DFT results

According to DLPNO-CCSD(T)/CBS//B3LYP-D4 plus ωB97M-V/SMD solvation with no outer waters and a literature proton hydration energy, the aqueous half-reaction [Sn(OH)2(H2O)4]²⁺ + 2 e⁻ ⇌ [Sn(OH)2(H2O)] + 3 H2O (remark: the same calculation in ωB97M-V/SMD missed its lab check; the method's mean absolute error on like measurements is 0.29 V) has a standard potential E° vs. SHE of 0.45 V.